DFT results

[r2SCAN] sinoite (disilicon dinitride oxide), Mo diffusing interstitially, path: the lowest for long-range travel along one line, charge +2 (remark: a rival form or path lies close; the supercell may bias an open shell's anisotropy; not checked against measurements): lowest principal value of the saddle's elastic dipole less the ground state's orientation average (positive if it expands the crystal) = -3.9 eV, middle principal value of the saddle's elastic dipole less the ground state's orientation average (positive if it expands the crystal) = 0.5 eV, highest principal value of the saddle's elastic dipole less the ground state's orientation average (positive if it expands the crystal) = 2.4 eV
[PBEsol] zinc-blende ZnS in F-43m, Pt migration by the interstitial mechanism, path: the lowest for long-range travel, charge 0 (remark: not checked against measurements): lowest principal value of the saddle's elastic dipole less the ground state's orientation average (positive if it expands the crystal) = -5.6 eV, middle principal value of the saddle's elastic dipole less the ground state's orientation average (positive if it expands the crystal) = -2.1 eV, highest principal value of the saddle's elastic dipole less the ground state's orientation average (positive if it expands the crystal) = 3.2 eV